Task: estimate the HSE06-D3(BJ)//r2SCAN+rVV10 with a ωB97M-V cluster correction result for the etch step (*O)2SiF2 + HCl(g) + NH3(g) → (*O)SiClF2 + *OH + NH3(g) (HCl breaking the Si-O back bond, with NH3 as the proton's relay; once the site has reacted with 1 HF) on α-cristobalite SiO$_{2}$(101) surface with 4.9 single silanols/nm² (1.63 nm² surface cell) (remark: not checked against measurements; a proton is already shared or passed in the adsorbed state).
Answer: energy of co-adsorption of both molecules prior to reaction (exothermic negative) -1.83 eV